{"formula": "Ag1 F6 Ir1 Rb2", "sg": "Fm-3m", "xc": "r2SCAN meta-GGA", "electronic part of the relative permittivity at the r²SCAN level": 2.79}
{"formula": "Ba3 Bi2 O9 Te1", "sg": "P-3c1", "xc": "r2SCAN meta-GGA", "electronic part of the relative permittivity at the r²SCAN level": 5.02}
{"formula": "BiAlTeO6", "sg": "P312", "xc": "r2SCAN meta-GGA", "electronic part of the relative permittivity at the r²SCAN level": 4.43}
{"formula": "O3 Pb1 Rb2", "sg": "Cmc2₁", "xc": "r2SCAN meta-GGA", "electronic part of the relative permittivity at the r²SCAN level": 3.45}